Simulation summary

compound	case	method	remark	result
homogeneous gas-phase protolytic reaction between WOClI3 and HI producing WOI4 and HCl	-	ωB97M-V//ωB97X-D3(BJ)	this method missed its lab check on transition metals' reaction enthalpies	H(products) − H(reactants) at 298 K 10.3 kJ mol⁻¹; ΔGr at 1 bar and 100 °C 16.2 kJ mol⁻¹; ΔGr at 1 bar and 200 °C 18.1 kJ mol⁻¹; ΔGr at 1 bar and 300 °C 20.0 kJ mol⁻¹; ΔGr at 1 bar and 400 °C 22.1 kJ mol⁻¹
homogeneous gas-phase protolytic reaction between PtH(CH3)(CO)2 and H2 producing PtH2(CO)2 and CH4	-	r2SCAN-D4//ωB97X-D3(BJ)	the same calculation in ωB97M-V missed its lab check on transition metals' reaction enthalpies	H(products) − H(reactants) at 298 K -63.1 kJ mol⁻¹
the gas-phase protolysis Ti(CH3)Cl3 + N2H4 → Ti(NH2NH)(CH3)Cl2 + HCl	-	PBE0-D3(BJ)//ωB97X-D3(BJ)	the same calculation in ωB97M-V missed its lab check on transition metals' reaction enthalpies	H(products) − H(reactants) at 298 K 23.6 kJ mol⁻¹
homogeneous gas-phase protolytic reaction between HfF4 and H2O2 producing Hf(OOH)F3 and HF	-	r2SCAN-D4//ωB97X-D3(BJ)	the same calculation in ωB97M-V missed its lab check on transition metals' reaction enthalpies	H(products) − H(reactants) at 298 K 27.1 kJ mol⁻¹
gas-phase protolysis Ir(EtCp)(CO)2 + HI → IrI(CO)2 + EtCpH	EtCpH: 1-ethylcyclopentadiene	PBE0-D3(BJ)//ωB97X-D3(BJ)	the same calculation in ωB97M-V missed its lab check on transition metals' reaction enthalpies	H(products) − H(reactants) at 298 K 75.7 kJ mol⁻¹
homogeneous gas-phase protolytic reaction between Al(CH3O)2F and CH3OH producing Al(CH3O)3 and HF	-	CCSD(T)//ωB97X-D3(BJ)	-	H(products) − H(reactants) at 298 K 47.5 kJ mol⁻¹
the gas-phase ligand exchange WBr5 + BCl3 → WBr4Cl + BBrCl2	-	ωB97M-V//ωB97X-D3(BJ)	not checked against measurements; strong spin-orbit coupling is left out	H(products) − H(reactants) at 298 K 11.0 kJ mol⁻¹; ΔGr at 1 bar and 100 °C 6.6 kJ mol⁻¹; ΔGr at 1 bar and 200 °C 5.2 kJ mol⁻¹; ΔGr at 1 bar and 300 °C 3.8 kJ mol⁻¹; ΔGr at 1 bar and 400 °C 2.3 kJ mol⁻¹
the gas-phase protolysis InH(CH3)2 + H2 → InH2(CH3) + CH4	-	PBE0-D3(BJ)//ωB97X-D3(BJ)	-	H(products) − H(reactants) at 298 K -38.8 kJ mol⁻¹
the gas-phase ligand exchange Si(CH3)3(N(CH3)2) + GeH4 → SiH(CH3)2(N(CH3)2) + GeH3CH3	-	ωB97M-V//ωB97X-D3(BJ)	not checked against measurements	H(products) − H(reactants) at 298 K 21.1 kJ mol⁻¹; ΔGr at 1 bar and 100 °C 12.8 kJ mol⁻¹; ΔGr at 1 bar and 200 °C 10.6 kJ mol⁻¹; ΔGr at 1 bar and 300 °C 8.5 kJ mol⁻¹; ΔGr at 1 bar and 400 °C 6.3 kJ mol⁻¹
AlH(CH3)2 + (CH3)2NNH2 → Al(CH3N(CH3)NH)(CH3)2 + H2 (protonolysis, gas phase)	-	CCSD(T)//ωB97X-D3(BJ)	-	H(products) − H(reactants) at 298 K -101.1 kJ mol⁻¹
homogeneous gas-phase protolytic reaction between SiCl3F and HCl producing SiCl4 and HF	-	ωB97M-V//ωB97X-D3(BJ)	-	H(products) − H(reactants) at 298 K 53.4 kJ mol⁻¹; ΔGr at 1 bar and 100 °C 58.4 kJ mol⁻¹; ΔGr at 1 bar and 200 °C 59.7 kJ mol⁻¹; ΔGr at 1 bar and 300 °C 61.0 kJ mol⁻¹; ΔGr at 1 bar and 400 °C 62.2 kJ mol⁻¹
the gas-phase ligand exchange Ta(C2H5)F4 + Zn(C2H5)2 → Ta(C2H5)2F3 + Zn(C2H5)F	-	CCSD(T)//ωB97X-D3(BJ)	not checked against measurements	H(products) − H(reactants) at 298 K 65.4 kJ mol⁻¹
Al(CH3)2Cl + (CH3)3CNH2 → Al((CH3)3CNH)(CH3)2 + HCl (protonolysis, gas phase)	-	CCSD(T)//ωB97X-D3(BJ)	-	H(products) − H(reactants) at 298 K 72.7 kJ mol⁻¹
bimolecular gas-phase exchange RuF5 + GeH4 → RuHF4 + GeH3F	-	r2SCAN-D4//ωB97X-D3(BJ)	not checked against measurements	H(products) − H(reactants) at 298 K -114.0 kJ mol⁻¹
oxidative addition reaction NiCl2 + CH3CH2I → Ni(C2H5)Cl2I in the gas phase	-	CCSD(T)//ωB97X-D3(BJ)	the same calculation in ωB97M-V missed its lab check on transition metals' reaction enthalpies; spin-contaminated; a ground state's spin is unsure; a species has a lower, rearranged form	H(products) − H(reactants) at 298 K 67.7 kJ mol⁻¹
bimolecular gas-phase exchange Mo(CH2CHCH2)4 + AlCl3 → Mo(CH2CHCH2)3Cl + Al(CH2CHCH2)Cl2	-	PBE0-D3(BJ)//ωB97X-D3(BJ)	not checked against measurements	H(products) − H(reactants) at 298 K 65.9 kJ mol⁻¹
gas-phase reaction Mo(cyclo[CH2CHCHCHCHCHCH])(CO)2 + Si(NH2)(OSiH3)3 → MoH(NHSi(OSiH3)3)(cyclo[CH2CHCHCHCHCHCH])(CO)2	second reactant: a molecular model of an amino group on oxide; surface modeled: silicon oxynitride	r2SCAN-D4//ωB97X-D3(BJ)	not checked against measurements; a species has a lower, rearranged form; the path may end in a higher isomer of the product	H(products) − H(reactants) at 298 K -57.0 kJ mol⁻¹
Hf(N(CH3)2)4 + N2H4 → Hf(N(CH3)2)3(NH2NH) + HN(CH3)2 (gas phase)	-	r2SCAN-D4//ωB97X-D3(BJ)	the same calculation in ωB97M-V missed its lab check on transition metals' reaction enthalpies	H(products) − H(reactants) at 298 K -27.6 kJ mol⁻¹
oxidative addition reaction Ir(CH2CHCH2)(CO)3 + H2 → IrH2(CH2CHCH2)(CO)3 in the gas phase	-	CCSD(T)//ωB97X-D3(BJ)	the same calculation in ωB97M-V missed its lab check on transition metals' reaction enthalpies	H(products) − H(reactants) at 298 K -10.8 kJ mol⁻¹
bimolecular gas-phase exchange Ta(CH3O)5 + SiH2Cl2 → Ta(CH3O)4Cl + SiH2ClOCH3	-	ωB97M-V//ωB97X-D3(BJ)	not checked against measurements	H(products) − H(reactants) at 298 K -44.7 kJ mol⁻¹; ΔGr at 1 bar and 100 °C -45.9 kJ mol⁻¹; ΔGr at 1 bar and 200 °C -46.2 kJ mol⁻¹; ΔGr at 1 bar and 300 °C -46.5 kJ mol⁻¹; ΔGr at 1 bar and 400 °C -46.8 kJ mol⁻¹
bimolecular gas-phase exchange ZnCl2 + SiH(CH3)3 → ZnHCl + SiCl(CH3)3	-	CCSD(T)//ωB97X-D3(BJ)	not checked against measurements	H(products) − H(reactants) at 298 K 3.9 kJ mol⁻¹
gas-phase protolysis Pt(acac)2 + (CH3)3CNH2 → Pt((CH3)3CNH)(acac) + Hacac	Hacac: acetylacetone (enol), acac: acetylacetonate	ωB97M-V//ωB97X-D3(BJ)	this method missed its lab check on transition metals' reaction enthalpies	H(products) − H(reactants) at 298 K 150.4 kJ mol⁻¹; ΔGr at 1 bar and 100 °C 137.6 kJ mol⁻¹; ΔGr at 1 bar and 200 °C 134.6 kJ mol⁻¹; ΔGr at 1 bar and 300 °C 131.6 kJ mol⁻¹; ΔGr at 1 bar and 400 °C 128.7 kJ mol⁻¹
gas-phase reaction WCl5 + Si(NH2)(OSiH3)3 → W(NHSi(OSiH3)3)Cl4 + HCl	second reactant: a molecular model of an amino group on oxide; surface modeled: silicon oxynitride	PBE0-D3(BJ)//ωB97X-D3(BJ)	not checked against measurements; strong spin-orbit coupling is left out	H(products) − H(reactants) at 298 K -29.2 kJ mol⁻¹
the gas-phase protolysis SiH2I2 + HN(CH3)2 → SiH2IN(CH3)2 + HI	-	PW6B95-D3(BJ)//ωB97X-D3(BJ)	-	H(products) − H(reactants) at 298 K 8.9 kJ mol⁻¹
abstraction reaction CoH(PF3)4 + CH3 → Co(PF3)4 + CH4 in the gas phase	-	PW6B95-D3(BJ)//ωB97X-D3(BJ)	the same calculation in ωB97M-V missed its lab check on transition metals' reaction enthalpies	H(products) − H(reactants) at 298 K -167.6 kJ mol⁻¹
gas-phase abstraction Si(CH3)3(N(CH3)2) + F → Si(CH2)(CH3)2(N(CH3)2) + HF	-	r2SCAN-D4//ωB97X-D3(BJ)	-	H(products) − H(reactants) at 298 K -152.0 kJ mol⁻¹
homogeneous gas-phase protolytic reaction between BBr3 and CH3CH2OH producing BBr2OCH2CH3 and HBr	-	PBE0-D3(BJ)//ωB97X-D3(BJ)	-	H(products) − H(reactants) at 298 K -77.1 kJ mol⁻¹
homogeneous gas-phase protolytic reaction between Al(C2H5)F2 and HF producing AlF3 and C2H6	-	PBE0-D3(BJ)//ωB97X-D3(BJ)	-	H(products) − H(reactants) at 298 K -161.2 kJ mol⁻¹
gas-phase reaction CpRu(CO)₂Et + CH3CH2OH → Ru(CH3CH2O)(C2H5)(CO)2 + cyclopentadiene	-	PBE0-D3(BJ)//ωB97X-D3(BJ)	the same calculation in ωB97M-V missed its lab check on transition metals' reaction enthalpies	H(products) − H(reactants) at 298 K 160.6 kJ mol⁻¹
bimolecular gas-phase exchange Ta(CH3)2F3 + Al(CH3)3 → Ta(CH3)3F2 + Al(CH3)2F	-	r2SCAN-D4//ωB97X-D3(BJ)	not checked against measurements	H(products) − H(reactants) at 298 K -13.4 kJ mol⁻¹
the gas-phase protolysis CrO2Cl2 + HI → CrO2ClI + HCl	-	CCSD(T)//ωB97X-D3(BJ)	the same calculation in ωB97M-V missed its lab check on transition metals' reaction enthalpies	H(products) − H(reactants) at 298 K -14.4 kJ mol⁻¹
homogeneous gas-phase protolytic reaction between W(CH3)6 and HBr producing W(CH3)5Br and CH4	-	PBE0-D3(BJ)//ωB97X-D3(BJ)	the same calculation in ωB97M-V missed its lab check on transition metals' reaction enthalpies	H(products) − H(reactants) at 298 K -157.1 kJ mol⁻¹